First-principles data

With HSE06 with spin-orbit coupling, we obtain for NaIn5Se4S4 (space group F-43m, #216) a calculated band gap Eg of 0.46 eV. With r2SCAN meta-GGA, we obtain for CaNi5 (space group F-43m, #216) a crystal density of 7.04 g/cm^3, a decomposition energy ΔEd (compound minus competing phases) of 163 meV atom⁻¹, a cohesive energy of 4.14 eV per atom and a Fermi-level density of states of 1.11 per eV per atom. Experimentally, CaNi5 (CaCu5 type, P6/mmm) has a density of 6.61 g/cm³ (calculated from lattice parameters). With r2SCAN meta-GGA, we obtain for Ta3AuAl2C (space group Fd-3m, #227) a bulk modulus B0 of 210 GPa. With r2SCAN+rVV10, we obtain for CsAgZrTe2S (space group P21/m, #11) an average volume per atom of 30.4 Å^3/atom. With RPBE, we obtain for the (0 0 1) surface plane of Ta7Ni18Pd3 (space group P21/m, #11) a RPBE ΔE_ads(*H) of -0.18 eV, an E_ads of OH (RPBE) of -0.82 eV and a relative adsorption energy Ead(H) − Ead(OH) at the RPBE level of 0.63 eV. Calculations on the (0001) surface of KTaSeS (space group P63mc) with r2SCAN+rVV10 (remark: may be polar) yield a surface energy σ of 0.63 J m⁻². With an optimally tuned hybrid with spin-orbit coupling, we obtain for Zn9Ge8Ta2O30 (space group R3, #146) a calculated band gap Eg of 5.23 eV. Calculations on the (0 1 0) surface plane of Cu2HgGeSeS3 (space group Cm, #8) with r2SCAN meta-GGA yield a surface energy σ of 0.47 J m⁻². Calculations on Pr4O5Te (space group P-3m1) with the study of doping limits (r2SCAN, against HSE06's band edges) yield a VBM-referenced Fermi energy at the hole-doping limit of -0.79 eV and an n-type pinning energy below the CBM of -0.37 eV. Calculations on the (1 3 1) surface plane of NaSn2I3Br2 (space group Cmcm, #63) with r2SCAN meta-GGA (remark: perhaps lowered by a distortion) yield a surface energy σ of 0.08 J m⁻². With r2SCAN+rVV10, we obtain for Ba3GaSb3 (space group Cmce, #64) an E_form of -1.12 eV per atom. With HSE06 hybrid DFT, we obtain for CuAl2AsSe2 (space group I-4m2, #119) a calculated smallest valence-to-conduction band separation at the same k-point of 1.83 eV, a crystal density of 4.36 g/cm^3 and a decomposition energy ΔEd (compound minus competing phases) of 15 meV atom⁻¹.